Simulation summary

At the r2SCAN+rVV10 level, BiSn$_{3}$Te$_{4}$ (space group R-3m) shows a volume-specific absorption cross-section σ$_{abs}$/V of a small sphere in H₂O (400–700 nm) of 8.6 μm²/μm³ and a volume-specific absorption cross-section σ$_{abs}$/V of a small sphere in H₂O (700–1350 nm) of 2.3 μm²/μm³.